DFT results

[GGA-PBEsol] Ni4PdPt2 in R3m, spins ferromagnetic: lattice constant a = 2.643 angstrom, c-axis length = 43.88 angstrom, D_calc = 13.72 g/cc, mean NN distance = 2.524 angstrom